DFT results

At the r2SCAN level, FeMg3H6 (space group #194) shows a magnetization M of 0.00 Bohr magnetons per atom.
According to r²SCAN+rVV10, SnZnCu2Se4 (space group #121) has a magnetization M of 0.00 Bohr magnetons per atom.
At the r2SCAN level, CoRe2B2 (space group #71) shows a magnetization M of 0.00 Bohr magnetons per atom.
At the PBE level, TiFeCs2O4 (space group #82) shows a magnetization M of 0.00 Bohr magnetons per atom.
According to r2SCAN, Y2CuTe3Cl (space group P3m1) has a magnetization M of 0.00 Bohr magnetons per atom.
At the r2SCAN level, CaLiN (space group #216) shows a magnetization M of 0.00 Bohr magnetons per atom.
At the r²SCAN+U level, TaCoBa2O6 (space group #12) shows a magnetization M of 0.00 Bohr magnetons per atom.
According to r2SCAN, TcURb2O6 (space group #225) has a magnetization M of 0.00 Bohr magnetons per atom.
At the r2SCAN level, Zn2NCl (space group P-4m2) shows a magnetization M of 0.00 Bohr magnetons per atom.
At the r2SCAN level, SnThZnBr8 (space group #82) shows a magnetization M of 0.00 Bohr magnetons per atom.
According to r2SCAN, CoFe3Sc2 (space group #194) has a magnetization M of 1.15 Bohr magnetons per atom.
At the r²SCAN+U level, Fe2Ca2O7 (space group #227) shows a magnetization M of 0.55 Bohr magnetons per atom.
According to r2SCAN, PdPS (space group #36) has a magnetization M of 0.00 Bohr magnetons per atom.
According to PBE, CrGaFeO6 (space group #24) has a magnetization M of 0.00 Bohr magnetons per atom.
According to r²SCAN+rVV10, Tc2W2NaK3O12 (space group #166) has a magnetization M of 0.00 Bohr magnetons per atom.
According to r2SCAN, TmAg4Zn (space group Cmc21) (remark: 4f moments left out) has a magnetization M of 0.00 Bohr magnetons per atom.